Within r2SCAN, CeYS2F2 [P4mm] is found to have a Re(ε) at 633 nm of 6.3 and an imaginary relative permittivity (2nk) at 633 nm of 0.18.
MgNiIn [Pnma] was studied in r2SCAN, where its Re(ε) at 633 nm equals -6.8 and its imaginary relative permittivity (2nk) at 633 nm equals 13.
Within r2SCAN, CaY2Pt2 [P4/mbm] is found to have a Re(ε) at 633 nm of -6.4 and an imaginary relative permittivity (2nk) at 633 nm of 14.
Within r2SCAN, Pd₄AgTe [P2₁/m] is found to have a Re(ε) at 633 nm of -5.6 and an imaginary relative permittivity (2nk) at 633 nm of 17.
Within r2SCAN, Ta2Nb2Pd [Fmmm] is found to have a Re(ε) at 633 nm of -7.8 and an imaginary relative permittivity (2nk) at 633 nm of 23.
Within r2SCAN, Sc₃Ru₃GeAs₂ [P-62m] is found to have a Re(ε) at 633 nm of 6.2 and an imaginary relative permittivity (2nk) at 633 nm of 20.
Within r2SCAN, La₄AgAl₃ [P4/mmm] is found to have a Re(ε) at 633 nm of -8.0 and an imaginary relative permittivity (2nk) at 633 nm of 24.
Within r2SCAN, Y₃Zn₂ [P4/mbm] is found to have a Re(ε) at 633 nm of -7.0 and an imaginary relative permittivity (2nk) at 633 nm of 9.9.
Within r2SCAN+rVV10, CeScSb [I4/mmm] is found to have a Re(ε) at 633 nm of 5.7 and an imaginary relative permittivity (2nk) at 633 nm of 7.9.
SrRu₄B₄ [P4₂/n] was studied in r2SCAN, where its Re(ε) at 633 nm equals 8.4 and its imaginary relative permittivity (2nk) at 633 nm equals 19.
La4Rh2Pd5 [P2/m] was studied in r2SCAN, where its Re(ε) at 633 nm equals 6.4 and its imaginary relative permittivity (2nk) at 633 nm equals 19.
Within r2SCAN, Hf₂CuAl₃ [R-3m] is found to have a Re(ε) at 633 nm of 4.1 and an imaginary relative permittivity (2nk) at 633 nm of 18.
Within r2SCAN, YbNiSn [Pnma] is found to have a Re(ε) at 633 nm of -1.7 and an imaginary relative permittivity (2nk) at 633 nm of 16.
Within r2SCAN, Ba₂Pt₄CuGa₃ [P-4m2] is found to have a Re(ε) at 633 nm of -4.1 and an imaginary relative permittivity (2nk) at 633 nm of 15.
Within r2SCAN, Mg6Ga10Al [P-31m] is found to have a Re(ε) at 633 nm of -38 and an imaginary relative permittivity (2nk) at 633 nm of 25.
Within r2SCAN, ordered YTaGe₀.₅Si₀.₅ [P4mm] is found to have a Re(ε) at 633 nm of 6.8 and an imaginary relative permittivity (2nk) at 633 nm of 19.
ScMgAu₂Si₂ [P-6m2] was studied in r2SCAN, where its Re(ε) at 633 nm equals 12 and its imaginary relative permittivity (2nk) at 633 nm equals 19.
Pd₄Ag₃Au [I4/mmm] was studied in r2SCAN, where its Re(ε) at 633 nm equals -6.3 and its imaginary relative permittivity (2nk) at 633 nm equals 14.
Within r2SCAN+rVV10, RbYCuSe₃ [P2₁/m] is found to have a Re(ε) at 633 nm of 4.1 and an imaginary relative permittivity (2nk) at 633 nm of 1.7.
NaRh₂GeAs [I4mm] was studied in r2SCAN, where its Re(ε) at 633 nm equals 8.1 and its imaginary relative permittivity (2nk) at 633 nm equals 16.
Within r2SCAN+rVV10, Ba₃Ag₂P₄ [C2/m] is found to have a Re(ε) at 633 nm of 6.7 and an imaginary relative permittivity (2nk) at 633 nm of 7.6.
Within r2SCAN, Cu₃SeS [Ama2] is found to have a Re(ε) at 633 nm of 3.1 and an imaginary relative permittivity (2nk) at 633 nm of 1.1.
Ba₂SrLaS₄ [P2/m] was studied in r2SCAN+rVV10, where its Re(ε) at 633 nm equals 2.2 and its imaginary relative permittivity (2nk) at 633 nm equals 0.69.
NiAs-type RhBi was studied in r2SCAN, where its Re(ε) at 633 nm equals -6.0 and its imaginary relative permittivity (2nk) at 633 nm equals 13.